First-principles data

Pd4AuSn (C2/m) by SevenNet-0 (machine-learned potential) => atomic volume 16.7 A^3/atom
BaPt2As (I-42d) by DFT-HSE06 => atomic volume 27.7 A^3/atom
monoclinic RbNa₂Sc₃S₆ (No. 8) by DFT-r2SCAN => atomic volume 22.1 A^3/atom
monoclinic AuGeTaO₅ (No. 15) by DFT-r2SCAN => atomic volume 13.8 A^3/atom
cubic Rh₇Pt (No. 225) by MS2 => atomic volume 13.6 A^3/atom
Ba2In3Ge (R-3m) by DFT-HSE06 => atomic volume 29.5 A^3/atom
tetragonal TiAu₄ (No. 87) by r2SCAN+rVV10 => atomic volume 16.7 A^3/atom
rhombohedral CdAlAsTe (No. 160) by DFT-PBEsol => atomic volume 27.9 A^3/atom
ScBrI2 (C2/m), at 1.5 GPa by rVV10 => atomic volume 33.0 A^3/atom
tetragonal TiRh₄Al₃ (No. 123) by HSEsol => atomic volume 13.2 A^3/atom
Zr2TaN3 (Immm) by DFT-r2SCAN => atomic volume 11.5 A^3/atom
ZnInGaSe3Te (P1) by DFT-r2SCAN => atomic volume 27.8 A^3/atom